Calculated properties

Formula & Space group & Case & observed & Theory & Remark & Result \\
\hline
PtRh$_{2}$Zn & #65 & - & - & vdW-DF2 & - & density of electronic states g(E) within roughly 0.2 eV on either side of the Fermi level 1.121 states/eV per atom; ⟨v$_{F}$⟩ 3.887 10⁵ m/s \\
Rb$_{2}$NaZnF$_{6}$ & #225 & lattice parameters set to K$_{2}$NaZnF$_{6}$ values & - & rMS-RPBEl & doubtful: the average over energy may be far from the value at the Fermi level itself, and can even change the other way & density of electronic states g(E) within roughly 0.2 eV on either side of the Fermi level 0.884 states/eV per atom \\
Rb$_{2}$HgBr$_{3}$Cl & #8 & - & - & DFT (r2SCAN) & doubtful: two programs disagree under PBEsol & lattice parameter a 15.39 Å; lattice constant b 4.520 Å; c 8.233 Å \\
GeSnSSe & Cm & - & - & DFT (PBEsol) & - & density 5.484 g/cm³; average distance from each atom to its closest neighbor 2.554 Å; lattice parameter a 13.80 Å; lattice constant b 3.961 Å; c 8.344 Å; angle β between the conventional lattice vectors a and c 126.6 degrees \\
ZrFe5 & F-43m & at 5 GPa & - & hybrid DFT (HSE06) & without LO-TO splitting & highest-frequency Γ mode without LO–TO splitting 400 1/cm \\
Se$_{2}$S & #5 & - & - & rVV10 & doubtful: it relaxed to a cell whose proportions differ from the given one's by over 8% & average volume per atom 25.8 A^3/atom \\
Sr$_{2}$Ga$_{3}$Al & #187 & - & - & DFT (PBEsol) & - & average volume per atom 25.5 A^3/atom \\
NaBi2TaO6 & R3 & -1.5% biaxial strain in the (10-10) plane & - & DFT-LDA & - & calculated E$_{g}$^dir 3.101 eV \\
Ti$_{3}$Mo$_{2}$Rh & #123 & - & - & PBEsol+SOC & - & density of electronic states g(E) within roughly 0.2 eV on either side of the Fermi level 1.028 states/eV per atom \\
LaLuCu2O2Se2 & P4mm & +1% biaxial strain in the (100) plane & - & hybrid DFT (HSE06) & - & calculated energy band gap 2.03 eV \\
Hg2AlBiO6 & R3 & - & - & OFR2 & - & density of electronic states g(E) within roughly 0.2 eV on either side of the Fermi level 0.410 states/eV per atom \\
PbO (plumbous oxide) & #198 & - & PbO (phase not stated): band gap = 1.9 eV (298 K) & DFT (PBEsol) & - & calculated energy band gap 2.14 eV \\